We ran r²SCAN on Ni on Si's site at the C core of the basal 30° Shockley partial in hexagonal silicon carbide [No. 186] (4H polytype, Burgers vector 1/3⟨1-100⟩, line along ⟨11-20⟩, glide plane (0001), core structure: glide set, with its core atoms paired along the line, one defect per 12.3 Å of line) (remark: this method missed its lab check in Si) and found that its binding energy to the dislocation (positive = attractive) at a Fermi level 0.44 eV above the VBM is 1.55 eV and its binding energy to the dislocation (positive = attractive) at a Fermi level 1.85 eV above the VBM is 1.27 eV.